Simulation summary

transition-state theory on RPBE//r2SCAN+rVV10 gives the etch step (*Si)2(*SiH)CF + HF(g) → (*Si)2CHF + *SiHF (HF breaking the C-Si dimer bond; C in place of the reacting Si atom) on Si(100)-(2×1), with one H on each dimer atom (1.18 nm² cell) (remark: r2SCAN+rVV10 missed its lab check on barriers) a common logarithm of the rate in s⁻¹ per empty site for crossing the barrier from the gas at 1 Torr and 25 °C of -23.3, a common logarithm of the rate in s⁻¹ per empty site for crossing the barrier from the gas at 1 Torr and 250 °C of -11.8 and a common logarithm of the rate in s⁻¹ per empty site for crossing the barrier from the gas at 1 Torr and 600 °C of -5.6.

transition-state theory on rev-vdW-DF2//r2SCAN+rVV10 predicts that the ligand transfer F* + Hhfac → hfac* + HF, which hands hfac to a top Si atom (originally bonded to 3 O and 1 F) on amorphous SiO2 with 4.1 F per nm² (1.45 nm² cell) (remark: r2SCAN+rVV10 missed its lab check on barriers; a lower path may exist; one patch of a glass that a learned potential made) has a log10 of the pseudo-first-order rate constant in s⁻¹ per free site, from the gas at 1 Torr and 150 °C of -12.2, a log10 of the pseudo-first-order rate constant in s⁻¹ per free site, from the gas at 1 Torr and 250 °C of -10.0, a log10 of the pseudo-first-order rate constant in s⁻¹ per free site, from the gas at 1 Torr and 350 °C of -8.5, a log10 k_ads→TS (s⁻¹) at 150 °C, adsorbed state as reactant of -5.0, a log10 k_ads→TS (s⁻¹) at 250 °C, adsorbed state as reactant of -1.8 and a log10 k_ads→TS (s⁻¹) at 350 °C, adsorbed state as reactant of 0.4.